{"compound": "tetragonal SrSc2HfGe2", "space_group": "#107", "system": "(100) surface plane, slab thickness = 8.5 Å", "method": "DFT (LDA)", "work function Φ [eV]": 2.82}
{"compound": "GeSe", "system": "Al substituting for Ge in a sheet, 12.5% Al", "method": "MS2", "work function Φ [eV]": 3.44}
{"compound": "NaFeAs", "system": "(100) slab, thickness: approx. 8 Å, indexing: ordered cell, substitution: Sn for outermost As", "method": "DFT-PBE", "work function Φ [eV]": 3.51}
{"compound": "ZrPI", "space_group": "P3m1", "system": "sheet, 4 layers", "method": "DFT (LDA)", "remark": "doubtful", "work function Φ [eV]": 6.45}